Calculated properties

Si, titanium in an interstitial position, charge +1, spin 3/2, about Td symmetry, nucleus: Si with 4 Si at 2.36 Å, 8.06 Å from the atom with the most spin, mean of 24 alike by PBEsol on HSE06 geometries (remark: the isotropic part lacks core polarization) -> ²⁹Si isotropic hyperfine coupling constant -2.17 MHz, b(²⁹Si) (A∥ = a + 2b) -0.07 MHz